Ba2ZrSnO6 (Fm-3m), P substituting for O, 1 in 24 by SevenNet-l3i5 (machine-learned potential) => substitution energy 6.31 eV
TaW4N5 (P-6m2), neutral N vacancy (site 3 of 3), 40-atom cell, from the pure elements by r²SCAN+SOC (remark: doubtful: it includes the strain energy of another functional's geometry) => defect formation enthalpy ΔH$_{f}$ -0.36 eV
Mo$_{2}$Si (I4/mcm), neutral missing Si atom, 24-atom simulation cell by HISS => DOS near E$_{F}$ (about ±0.4 eV) 0.508 states/eV per atom
TaNb$_{4}$TiC$_{3}$ (Cm), neutral missing Nb atom (site 2 of 4), 36-atom simulation cell by DFT-r2SCAN => mean outward NN displacement Δr around the defect 0.051 Å, largest host-atom relaxation distance 0.086 Å
PtAu$_{3}$In$_{2}$ (C2/m) by HISS => DOS near E$_{F}$ (about ±0.4 eV) 0.254 states/eV per atom
CaYPS (R3m) by DFT-PBEsol => volume per atom 22.5 Å3/atom
Ba$_{3}$SrSnS$_{5}$ (Cm) by DFT-r2SCAN (remark: doubtful) => hole effective mass (harmonic mean over directions) 0.471 m0
TaNb$_{2}$Mo$_{5}$ (I4/mmm) by rMS-RPBEl (remark: doubtful: it includes the strain energy of another functional's geometry) => formation energy from the elements -0.13 eV atom⁻¹
FeCo5Ga6 (Immm), (001) surface, 12.0 Å film by DFT-HSE06 => calculated energy band gap 0.00 eV
HgAs2 (P-3m1) by DFT-PBEsol => G$_{VRH}$ 17.57 GPa, E$_{VRH}$ 46.09 GPa, elastic stiffness constant C$_{11}$ 86.82 GPa, elastic stiffness constant C$_{12}$ 20.06 GPa, elastic stiffness constant C$_{13}$ 32.89 GPa, elastic stiffness constant C$_{33}$ 40.93 GPa
Sc3Hf2ZrIr6 (Cmmm) by DFT-PBEsol => DOS near E$_{F}$ (about ±0.4 eV) 0.561 states/eV per atom, G$_{VRH}$ 77.47 GPa, E$_{VRH}$ 204.5 GPa, highest Γ-point phonon frequency of the simulation cell 286.6 1/cm, ΔH$_{mix}$ relative to ScHfIr$_{2}$ (P4/mmm) and ScZrIr$_{2}$ (P4/mmm) 1.307 meV per atom, Poisson's ratio ν$_{H}$ in the Hill approximation 0.320
Ir$_{2}$Sn$_{3}$(100) (C2/c), 9.9 Å thick film by r²SCAN+SOC => work function φ 4.36 eV
Mn2VS4 (C2/m), (001) surface, 10.4 Å film by DFT-PBEsol => DOS near E$_{F}$ (about ±0.2 eV) 0.739 states/eV per atom, spin polarization around the Fermi energy -9.82 %, maximum spin magnetic moment on a single atom 2.625 Bohr magnetons
YAgSnTe$_{3}$ (P2$_{1}$/m), neutral missing Te atom (next to 2 Sn and 3 Y), 24-atom simulation cell by DFT-r2SCAN => calculated widest DOS gap near the Fermi level E$_{F}$ 0.564 eV, calculated energy separation between the highest filled and lowest empty states 0.564 eV
ordered BaSi$_{0.25}$Ge$_{1.75}$ (R3) by sX-LDA (remark: doubtful: it includes the strain energy of another functional's geometry) => ΔH$_{mix}$ relative to BaSi$_{2}$ (P4332) and BaGe$_{2}$ (P4332) 1.931 meV per atom
Y$_{4}$RuPt$_{3}$ (P4/mmm) by PET-OMat-S (machine-learned potential) => lowest zone-center optical phonon frequency (negative if imaginary) 40.74 1/cm
beta-Mn-type Mo$_{3}$Al$_{2}$C, P incorporated on the C sublattice, 1 in every 4 substituted by r²SCAN+D3(BJ) => DOS near E$_{F}$ (about ±0.4 eV) 0.624 states/eV per atom
Y$_{2}$CuAl$_{3}$(010) (Cm), 11.1 Å thick film by MACE-MPA-0 (machine-learned potential) => surface energy 1.22 J/m²
BaCu2S2 (Pnma), neutral Ba vacancy, 40-atom cell, from the pure elements by optB88-vdW (remark: doubtful: it includes the strain energy of another functional's geometry) => defect formation enthalpy ΔH$_{f}$ 4.88 eV
Cr$_{2}$Cu$_{2}$SbS$_{6}$ (C2/m) by HLE17 => maximum spin magnetic moment on a single atom 3.279 Bohr magnetons
Zr$_{4}$Zn$_{2}$S(100) (C2/m), 13.3 Å thick film by DFT (LDA) => DOS near E$_{F}$ (about ±0.2 eV) 1.182 states/eV per atom
In2Ge2O7 (Fd-3m), Ni substituting for In, 1 in 8 by DFT-HSE06 => cell length a 9.681 Å, average bond length at the dopant site (2 nearest neighbors) 1.990 Å, change in average atomic volume -1.142 %
ZrTa$_{2}$Si$_{2}$(100) (P4/mbm), 10.3 Å thick film by DFT-HSE06 (remark: doubtful: it includes the strain energy of another functional's geometry) => surface energy 2.81 J/m²
LiLuPdGe (F-43m), neutral missing Pd atom, 32-atom supercell, referenced to the pure elements by DFT-r2SCAN => defect formation enthalpy ΔH$_{f}$ 1.86 eV